Calculated properties

Calculations on rutile SnO₂ (+3.6% shear strain between [100] and [001]) with GW (G₀W₀@PBE) yield a calculated band-gap energy of 2.36 eV. Experimentally, unstrained SnO2 (rutile, P42/mnm) has a band gap of 3.7 eV (0 K).